Calculated properties

Crystal  Symmetry  Case  Functional  Result
cubic ordered Ta0.5Nb0.5  Fd-3m  -  HSE12s  N(E) within ~0.4 eV of EF 1.193 states/eV per atom
trigonal CoAl6Ge2  P31m  neutral aluminum-on-germanium antisite (AlGe), 27-atom supercell  vdW-DF2  N(E) within ~0.4 eV of EF 0.265 states/eV per atom
orthorhombic La2AgZn4Ge3  C222  -  optB88-vdW  N(E) within ~0.4 eV of EF 0.316 states/eV per atom
tetragonal Ti2WCu  P4/mmm  neutral tungsten-on-titanium antisite (WTi), 32-atom supercell  HSE06  N(E) within ~0.4 eV of EF 0.753 states/eV per atom
orthorhombic Hf2Zn3Ga  Pmm2  gold substituting for zinc (AuZn) (next to 2 Ga and 1 Zn), 1/18 substitution  HSE06  N(E) within ~0.4 eV of EF 0.364 states/eV per atom
tetragonal Ni5Pt3Si4  I-42m  -  HSE06  N(E) within ~0.4 eV of EF 0.278 states/eV per atom; Voigt–Reuss–Hill shear modulus 67.00 GPa; E_VRH 180.7 GPa; maximum zone-centre phonon frequency ω_max of the modelled cell 436.9 cm-1; energy of mixing ΔE_mix (reference states: Pt2Si and Ni2Si, both in space group I4/mmm) -32.70 meV per atom; VRH Poisson's ratio 0.349
tetragonal Sc4RuIr3  I4/mmm  -  SG4  N(E) within ~0.4 eV of EF 0.315 states/eV per atom
monoclinic Pt3TiTeSe7  Cm  -  TASK  N(E) within ~0.4 eV of EF 0.123 states/eV per atom